First-principles data

At the DFT-r2SCAN level, orthorhombic Li2Si2O5 (Pbcn, No. 60) shows an average second-order on-site IFC of Li atoms of 74 N/m, an average second-order on-site IFC of Si atoms of 771 N/m and an average second-order on-site IFC of O atoms of 358 N/m. According to r2SCAN+U, La2CoPtO6 (P21/c) has an average second-order on-site IFC of La atoms of 175 N/m, an average second-order on-site IFC of Co atoms of 176 N/m, an average second-order on-site IFC of Pt atoms of 630 N/m and an average second-order on-site IFC of O atoms of 170 N/m. According to r2SCAN+U, cubic Li6CoCl8 (Fm-3m, No. 225) has an average second-order on-site IFC of Li atoms of 25 N/m, an average second-order on-site IFC of Co atoms of 107 N/m and an average second-order on-site IFC of Cl atoms of 59 N/m. At the DFT-r2SCAN level, cubic Ba2BiScO6 (Fm-3m, No. 225) shows an average second-order on-site IFC of Ba atoms of 93 N/m, an average second-order on-site IFC of Bi atoms of 497 N/m, an average second-order on-site IFC of Sc atoms of 226 N/m and an average second-order on-site IFC of O atoms of 148 N/m. According to DFT-r2SCAN, HgZn3S4 (Pmn21) has an average second-order on-site IFC of Hg atoms of 75 N/m, an average second-order on-site IFC of Zn atoms of 107 N/m and an average second-order on-site IFC of S atoms of 144 N/m. At the DFT-r2SCAN level, orthorhombic LaTaON2 (Pmc21, No. 26) shows an average second-order on-site IFC of La atoms of 148 N/m, an average second-order on-site IFC of Ta atoms of 409 N/m, an average second-order on-site IFC of O atoms of 178 N/m and an average second-order on-site IFC of N atoms of 224 N/m. At the DFT-r2SCAN level, antiferroelectric Pb2MgWO6 shows an average second-order on-site IFC of Pb atoms of 98 N/m, an average second-order on-site IFC of Mg atoms of 142 N/m, an average second-order on-site IFC of W atoms of 615 N/m and an average second-order on-site IFC of O atoms of 192 N/m. According to DFT-r2SCAN, cubic Fe15Ni (Pm-3m, No. 221) has an average second-order on-site IFC of Fe atoms of 176 N/m and an average second-order on-site IFC of Ni atoms of 161 N/m. According to DFT-r2SCAN, PdAs2 (Pa-3) has an average second-order on-site IFC of Pd atoms of 207 N/m and an average second-order on-site IFC of As atoms of 174 N/m. According to r2SCAN+rVV10, monoclinic Mg2P2Se6 (C2/m, No. 12) has an average second-order on-site IFC of Mg atoms of 73 N/m, an average second-order on-site IFC of P atoms of 308 N/m and an average second-order on-site IFC of Se atoms of 126 N/m. According to DFT-r2SCAN, monoclinic Sr2PrSbO6 (P21/c, No. 14) has an average second-order on-site IFC of Sr atoms of 105 N/m, an average second-order on-site IFC of Pr atoms of 242 N/m, an average second-order on-site IFC of Sb atoms of 564 N/m and an average second-order on-site IFC of O atoms of 172 N/m. At the r2SCAN+rVV10 level, rhombohedral ZnPt3O8 (R-3m, No. 166) shows an average second-order on-site IFC of Zn atoms of 140 N/m, an average second-order on-site IFC of Pt atoms of 669 N/m and an average second-order on-site IFC of O atoms of 237 N/m. According to DFT-r2SCAN, cubic NaBrO3 (P213, No. 198) has an average second-order on-site IFC of Na atoms of 43 N/m, an average second-order on-site IFC of Br atoms of 659 N/m and an average second-order on-site IFC of O atoms of 218 N/m. At the DFT-r2SCAN level, GaCr5Se8 (F-43m) shows an average second-order on-site IFC of Ga atoms of 122 N/m, an average second-order on-site IFC of Cr atoms of 148 N/m and an average second-order on-site IFC of Se atoms of 128 N/m. At the r2SCAN+rVV10 level, orthorhombic SrIn2Se4 (Cccm, No. 66) shows an average second-order on-site IFC of Sr atoms of 53 N/m, an average second-order on-site IFC of In atoms of 143 N/m and an average second-order on-site IFC of Se atoms of 103 N/m. At the r2SCAN+U level, monoclinic ZrTiMoO6 (Pc, No. 7) shows an average second-order on-site IFC of Zr atoms of 300 N/m, an average second-order on-site IFC of Ti atoms of 283 N/m, an average second-order on-site IFC of Mo atoms of 396 N/m and an average second-order on-site IFC of O atoms of 201 N/m. According to DFT-r2SCAN, GdS2 (P21/c) has an average second-order on-site IFC of Gd atoms of 119 N/m and an average second-order on-site IFC of S atoms of 117 N/m. At the DFT-r2SCAN level, cubic Mn3Pd20P6 (Fm-3m, No. 225) shows an average second-order on-site IFC of Mn atoms of 46 N/m, an average second-order on-site IFC of Pd atoms of 124 N/m and an average second-order on-site IFC of P atoms of 181 N/m. According to DFT-r2SCAN, rhombohedral BiRhO3 (R3c, No. 161) has an average second-order on-site IFC of Bi atoms of 160 N/m, an average second-order on-site IFC of Rh atoms of 425 N/m and an average second-order on-site IFC of O atoms of 177 N/m. According to DFT-r2SCAN, stannite Cu2ZnGeS4 (I-42m) has an average second-order on-site IFC of Cu atoms of 70 N/m, an average second-order on-site IFC of Zn atoms of 100 N/m, an average second-order on-site IFC of Ge atoms of 229 N/m and an average second-order on-site IFC of S atoms of 160 N/m. At the DFT-r2SCAN level, RuNbO4 (I41md) shows an average second-order on-site IFC of Ru atoms of 452 N/m, an average second-order on-site IFC of Nb atoms of 343 N/m and an average second-order on-site IFC of O atoms of 227 N/m. At the r2SCAN+U level, trigonal AgCoRhF6 (P312, No. 149) shows an average second-order on-site IFC of Ag atoms of 59 N/m, an average second-order on-site IFC of Co atoms of 196 N/m, an average second-order on-site IFC of Rh atoms of 582 N/m and an average second-order on-site IFC of F atoms of 130 N/m. According to DFT-r2SCAN, monoclinic PdSeO4 (C2/c, No. 15) has an average second-order on-site IFC of Pd atoms of 330 N/m, an average second-order on-site IFC of Se atoms of 818 N/m and an average second-order on-site IFC of O atoms of 257 N/m. According to DFT-r2SCAN, rhombohedral BaTiO3 has an average second-order on-site IFC of Ba atoms of 135 N/m, an average second-order on-site IFC of Ti atoms of 336 N/m and an average second-order on-site IFC of O atoms of 168 N/m.